Calculated properties

Q: What does r2SCAN+rVV10 give for NaHgAs (P63/mmc)?
A: The E_f is -0.32 eV/atom.

Q: What does r2SCAN meta-GGA give for KZnPO4 (P63)?
A: The E_f is -2.31 eV/atom.

Task: estimate the r2SCAN meta-GGA result for CaCdZnP2 (P21/m).
Answer: E_f -0.77 eV/atom

Task: estimate the r2SCAN+rVV10 result for CsBiTe (P4/nmm).
Answer: E_f -0.54 eV/atom

Q: What does r2SCAN+rVV10 give for LaSbTe (P4/nmm)?
A: The E_f is -1.49 eV/atom.

Task: estimate the r2SCAN meta-GGA result for RbLu2F7 (Cmmm).
Answer: E_f -4.10 eV/atom

Task: estimate the r2SCAN+rVV10 result for RbKS (Pnma).
Answer: E_f -1.27 eV/atom

Task: estimate the r2SCAN meta-GGA result for LaZnIn2Al (I4mm).
Answer: E_f -0.47 eV/atom

Q: What does r2SCAN+rVV10 give for Cs2HgCl4 (Pnma)?
A: The E_f is -1.73 eV/atom.

Q: What does r2SCAN meta-GGA give for PdPtBi2 (P-3m1)?
A: The E_f is -0.29 eV/atom.

Q: What does DFT (PBEsol) give for Ti2FeRu (Fm-3m)?
A: The E_f is -0.58 eV/atom.

Q: What does r2SCAN meta-GGA give for LaCo4B4 (P42/n)?
A: The E_f is -0.36 eV/atom.

Task: estimate the r2SCAN meta-GGA result for Li2CaTiO4 (P3121).
Answer: E_f -2.91 eV/atom

Q: What does r2SCAN+rVV10 give for BeP2O6 (C2)?
A: The E_f is -2.50 eV/atom.

Task: estimate the vdW-DF-cx result for InNbO3 (R-3).
Answer: E_f -2.17 eV/atom

Q: What does r2SCAN meta-GGA give for Ir2H (P-31m)?
A: The E_f is 0.41 eV/atom.